- ilmenite O3SnZn, sheared by +1.5% between the [11-20] and [0001] axes: rigid-ion Morse (force field) energy relative to the unstrained cell 0.318 meV/atom, shear stress 0.608 GPa
- triclinic H16O5Si10 (P1), under an applied pressure of 2 GPa: DD-r²SCANH computed smallest direct gap 5.324 eV